Calculated properties

LaS<sub>3</sub>Sb (P2<sub>1</sub>/c) | r2SCAN+rVV10 | r2SCAN-BTE phonon thermal conductivity at 300 K, maximised over all directions 1.14 W/(m·K)
Na2BaGeO4 (I-42m) | r2SCAN meta-GGA | r2SCAN-BTE phonon thermal conductivity at 300 K, maximised over all directions 2.70 W/(m·K)
Pr$_{2}$PbS$_{4}$ (No. 122) | r2SCAN+rVV10 | r2SCAN-BTE phonon thermal conductivity at 300 K, maximised over all directions 1.17 W/(m·K)
As<sub>4</sub>CdGa<sub>4</sub>S (R3m) | r2SCAN+rVV10 | r2SCAN-BTE phonon thermal conductivity at 300 K, maximised over all directions 19.16 W/(m·K)
Al<sub>2</sub>MgN<sub>4</sub>Si (I-42m) | r2SCAN meta-GGA | r2SCAN-BTE phonon thermal conductivity at 300 K, maximised over all directions 125.91 W/(m·K)
CsLuTe<sub>3</sub>Zn (Cmcm) | r2SCAN+rVV10 | r2SCAN-BTE phonon thermal conductivity at 300 K, maximised over all directions 2.01 W/(m·K)
Bi3AlS6 (Cmc21) | r2SCAN+rVV10 | r2SCAN-BTE phonon thermal conductivity at 300 K, maximised over all directions 0.76 W/(m·K)
ErOSi (R-3m) | r2SCAN meta-GGA | r2SCAN-BTE phonon thermal conductivity at 300 K, maximised over all directions 18.07 W/(m·K)
Ba6ZrS8 (Fm-3m) | r2SCAN meta-GGA | r2SCAN-BTE phonon thermal conductivity at 300 K, maximised over all directions 2.42 W/(m·K)
Mg<sub>2</sub>Te<sub>3</sub>Zn (Imm2), temperature: 300 | r2SCAN+rVV10 | r2SCAN-BTE phonon thermal conductivity at 300 K, maximised over all directions 11.10 W/(m·K) | average lattice thermal conductivity κ<sub>L</sub> at 300 K without isotope scattering (Boltzmann transport equation, r2SCAN) 10.74 W/(m·K) | four-phonon (4ph) share of scattering among the phonons responsible for heat transport at 300 K from the Peierls–Boltzmann equation in r2SCAN 18.5 % | phonon MFP at 50% of cumulative κ<sub>L</sub> at 300 K from the Boltzmann transport equation with r2SCAN 201.4 nm | r2SCAN-BTE κ<sub>l</sub> ∥ a at 300 K 11.10 W/(m·K) | lattice thermal conductivity along the b axis at 300 K (BTE, r2SCAN) 9.90 W/(m·K)
Bi<sub>3</sub>LaTe<sub>6</sub> (P2<sub>1</sub>/m) | r2SCAN+rVV10 | r2SCAN-BTE phonon thermal conductivity at 300 K, maximised over all directions 1.23 W/(m·K)
PdTeBr2 (P-1) | r2SCAN+rVV10 | r2SCAN-BTE phonon thermal conductivity at 300 K, maximised over all directions 2.58 W/(m·K)
S<sub>2</sub>Sb (P2<sub>1</sub>) | r2SCAN+rVV10 | r2SCAN-BTE phonon thermal conductivity at 300 K, maximised over all directions 1.86 W/(m·K)
CaMg3GeN4 (I41/a) | r2SCAN meta-GGA | r2SCAN-BTE phonon thermal conductivity at 300 K, maximised over all directions 4.66 W/(m·K)
CaP (P-62m) | r2SCAN meta-GGA | r2SCAN-BTE phonon thermal conductivity at 300 K, maximised over all directions 8.97 W/(m·K)
Zn2GeSiN4 (Pmn21) | r2SCAN meta-GGA | r2SCAN-BTE phonon thermal conductivity at 300 K, maximised over all directions 63.62 W/(m·K)
MgTe<sub>2</sub>Zn (P-4m2) | r2SCAN+rVV10 | r2SCAN-BTE phonon thermal conductivity at 300 K, maximised over all directions 12.43 W/(m·K)
S<sub>4</sub>SiZn<sub>2</sub> (I-42m) | r2SCAN meta-GGA | r2SCAN-BTE phonon thermal conductivity at 300 K, maximised over all directions 16.40 W/(m·K)
Cd2Sn2As3P (C2) | r2SCAN+rVV10 | r2SCAN-BTE phonon thermal conductivity at 300 K, maximised over all directions 8.62 W/(m·K)
zinc-blende AlAs | r2SCAN+rVV10 | r2SCAN-BTE phonon thermal conductivity at 300 K, maximised over all directions 100.20 W/(m·K)
chalcopyrite GeP<sub>2</sub>Zn | r2SCAN+rVV10 | r2SCAN-BTE phonon thermal conductivity at 300 K, maximised over all directions 44.24 W/(m·K)
O<sub>6</sub>PdSr<sub>4</sub> (R-3c) | r2SCAN meta-GGA | r2SCAN-BTE phonon thermal conductivity at 300 K, maximised over all directions 4.46 W/(m·K)
CuGa3P2Se2 (P-4m2) | r2SCAN meta-GGA | r2SCAN-BTE phonon thermal conductivity at 300 K, maximised over all directions 12.51 W/(m·K)
Ga<sub>8</sub>P<sub>7</sub>Sb (F-43m) | r2SCAN meta-GGA | r2SCAN-BTE phonon thermal conductivity at 300 K, maximised over all directions 37.01 W/(m·K)